DFT results

double perovskite strontium copper tungstate / PBE (remark: doubtful) / magnetization M 0.1 μ_B/atom
W2Fe4ZnSn (space group R-3m), spins alternating (10-10) planes / vdW-DF2 / magnetization M 0.0 μ_B/atom